Simulation summary

WC predicts that a neutral C_i center in ordered Ge0.5Si3.5C (space group R3m) (30-atom supercell, elemental reference states) (remark: doubtful: it includes the strain energy of another functional's geometry) has a formation energy of 2.1 eV.
PBEsol predicts that a Sn_Sb center in Ca2BiSbO6 (space group R-3) (on 1 of 4 sublattice sites) has a substitution energy of 0.8 eV.
PBEsol gives TaPt (space group Pmma) a volume of 16 Å³/atom.
HSE06 predicts that LAO (LaAlO3) (space group Imma) has a lattice constant a of 5.345 Å, a lattice constant b of 7.551 Å and a lattice constant c of 5.365 Å.
PBEsol gives a neutral Vac_N center in HfTi3N (space group Pmn2_1) (30-atom supercell, elemental reference states) a formation energy of 4.5 eV.
PBEsol gives a (10-10) surface slab of AgTl2VCl6 (thickness t ≈ 12 Å (ordered-cell indices), Br substitution at the outermost Cl sites) a mean distance to the nearest neighbour of 2.560 Å, a height between the outermost atoms of 10.14 Å and a distance from a replaced site to the nearest atom of the rest of the film of 2.533 Å.
r²SCAN predicts that Pd2CuIn (space group P4/mmm) has a lattice constant a of 4.059 Å and a lattice constant c of 3.702 Å.
PBEsol+U gives a (11-20) surface slab of V3PO7 (with a thickness of about 8 Å, orientation given in the ordered crystal's own axes) a net magnetic moment of 0.5 μB/atom.
DD-r²SCANH predicts that a neutral Vac_F center in Rb2CdNiF6 (space group Fm-3m) (simulation box of 30 atoms) (remark: not the ground state) has a calculated widest gap near the Fermi level of 3.890 eV, a calculated gap between filled and empty levels of 2.708 eV, a net spin moment of the cell of 5 μB and a largest spin moment on one atom of 1.842 μB.
PBEsol predicts that MoRh2Zn (space group P4/mmm) has a density of states within about 0.2 eV of the Fermi level of 0.599 states/eV per atom, a mean Fermi velocity of 5.443 10⁵ m/s, a shear modulus (Hill average) of 116.4 GPa, a Young's modulus (Hill average) of 300.4 GPa, an elastic constant C11 of 428.2 GPa and an elastic constant C12 of 121.0 GPa.
HISS gives Ba2Pd4SbS7 (space group P1) (far pair) a calculated widest gap near the Fermi level of 0.236 eV, a calculated gap between filled and empty levels of 0.236 eV and a largest spin moment on one atom of 0.047 μB.
PBEsol predicts that LaNi2SbC (space group Cmcm) has a transverse speed of sound in a polycrystal of 2.506 km/s and an elastic Debye temperature of 328.4 K.